We ran PBEsol on FePb (P6/mmm) and found that its density of states N(E) averaged over approximately EF ± 0.4 eV is 0.823 states/eV per atom, its spin polarization near EF is -28.00 % and its largest atomic spin magnetic moment is 2.291 μB.

We ran PBEsol on bismuth incorporated on the scandium sublattice in tetragonal Sc4ZrN4 (I4/m, No. 87) (1 in 16) and found that its density of states N(E) averaged over approximately EF ± 0.4 eV is 0.360 states/eV per atom.

When rubidium incorporated on the barium sublattice (site 1 of 2) in 6H-barium ruthenium trioxide (P6_3/mmc, No. 194) (1 in 6) is calculated with r2SCAN+rVV10, the density of states N(E) averaged over approximately EF ± 0.4 eV is 0.641 states/eV per atom.

When arsenic incorporated on the phosphorus sublattice (site 1 of 2) in monoclinic Y5HfP6 (C2/m, No. 12) (1 in 18) is calculated with r2SCAN, the density of states N(E) averaged over approximately EF ± 0.4 eV is 0.172 states/eV per atom.

We ran PBEsol on rhombohedral AgSnBi (R-3m, No. 166) and found that its density of states N(E) averaged over approximately EF ± 0.4 eV is 0.314 states/eV per atom.

When monoclinic Cs3Bi2 (C2/c, No. 15) is calculated with PBEsol, the density of states N(E) averaged over approximately EF ± 0.4 eV is 0.862 states/eV per atom.

We ran PBEsol on monoclinic Hf3MoS4Te2Se2 (Cm, No. 8) and found that its density of states N(E) averaged over approximately EF ± 0.4 eV is 0.486 states/eV per atom and its energy relative to the composition-weighted average of Hf2S2TeSe and Mo2S2TeSe in their Imm2 forms is 93.25 meV atom⁻¹.

We ran HSE06 on cubic Zr6AgIn (Pm-3, No. 200) and found that its density of states N(E) averaged over approximately EF ± 0.4 eV is 0.729 states/eV per atom.

When tetragonal Pt5ZnAs (P4/mmm, No. 123) is calculated with HSE06, the density of states N(E) averaged over approximately EF ± 0.4 eV is 0.338 states/eV per atom.

We ran PBEsol on WPt2 (Immm) and found that its density of states N(E) averaged over approximately EF ± 0.4 eV is 0.517 states/eV per atom.

We ran MS-PBEl on monoclinic Pb3Sn2HgTe6 (Pm, No. 6) (remark: doubtful: the average over energy may be far from the value at the Fermi level itself, and can even change the other way) and found that its density of states N(E) averaged over approximately EF ± 0.4 eV is 0.251 states/eV per atom.

We ran mBEEF on a neutral vacancy on the fluorine sublattice (site 2 of 2) in tetragonal Ba2AuTe2F2 (P-4m2, No. 115) (28-atom cell) and found that its density of states N(E) averaged over approximately EF ± 0.4 eV is 0.408 states/eV per atom.

We ran r2SCAN on platinum incorporated on the silver sublattice (13-fold site) in rhombohedral BaMg2Ag4Zn (R-3m, No. 166) (1 in 16) and found that its density of states N(E) averaged over approximately EF ± 0.4 eV is 0.402 states/eV per atom.

We ran HSE06 on cadmium incorporated on the copper sublattice in η-Ti4Cu2O (1 in 8) and found that its density of states N(E) averaged over approximately EF ± 0.4 eV is 0.347 states/eV per atom, its spin polarization near EF is -9.98 %, its cell spin magnetic moment is 10.18 μB and its largest atomic spin magnetic moment is 0.504 μB.

We ran r2SCAN+D3(BJ) on phosphorus incorporated on the sulfur sublattice in 2H-niobium(IV) sulfide (6.25% P) (remark: doubtful: the cells may differ in a second way, such as a distortion that only some of them made, so their differences needn't come from the stated change) and found that its density of states N(E) averaged over approximately EF ± 0.4 eV is 0.511 states/eV per atom.

When hydrogen incorporated on the oxygen sublattice in pyrite iridium(IV) oxide (12.5% H) is calculated with WC, the density of states N(E) averaged over approximately EF ± 0.4 eV is 0.519 states/eV per atom.